Calculated properties

rhombohedral SrPdBr6 [R-3m] by mBEEF (remark: doubtful) → average electron effective mass 0.32 m_0
monoclinic KI2 [C2/m] by B1WC → computed energy band gap 2.86 eV
tetragonal Ti4Cu [I4/m] by MACE-MPA-0 (machine-learned potential) (remark: doubtful: the cell is unstable against strain in DFT) → elastic stiffness coefficient c11 135.1 GPa, elastic stiffness coefficient c12 91.72 GPa, elastic stiffness coefficient c13 86.84 GPa, elastic stiffness coefficient c33 159.0 GPa, elastic stiffness coefficient c44 54.12 GPa
orthorhombic Mo3Cu [Immm] by SG4 → DOS within ~0.2 eV of EF 0.782 states/eV per atom, mean Fermi velocity ⟨vF⟩ 4.050 10⁵ m/s
cubic ordered Si0.25Ge0.75C [P-43m] by DFT (r2SCAN) (remark: doubtful: two programs disagree under PBEsol) → mean phonon thermal conductivity κph at 300 K, excluding phonon-isotope scattering 303.5 W m-1 K-1
tetragonal Ba2CuO2F2 [I4/mmm], under +3.6% shear between [110] and [001] by DFT (r2SCAN) → DOS within ~0.2 eV of EF 0.105 states/eV per atom, E(ε) − E(0) 1.678 meV per atom, τ_shear 0.935 GPa
orthorhombic RuAsP [Pmn21], +1% isotropic strain within the (001) plane by PET-OMat-S+D3(BJ) (machine-learned potential) → V/N 15.6 Å^3/atom
BiSb3P4O4 [P1] by r2SCAN+D3(BJ) → enthalpy of formation -0.83 eV/atom
tetragonal CaIr2SiGe [I4mm], +1% isotropic strain within the (100) plane by PET-OMat-S (machine-learned potential) → V/N 17.9 Å^3/atom
monoclinic K2CaZrS4 [P2/m] by sX-LDA → V/N 23.7 Å^3/atom
rhombohedral ordered Sc0.2Ga0.4Al0.4N [R3m] by HSE12 → computed lowest direct band-gap energy E_dir 4.231 eV
monoclinic CdSnZn2Te4 [C2/m], +3% isotropic strain within the (010) plane by hybrid DFT (HSE06) → computed energy band gap 0.00 eV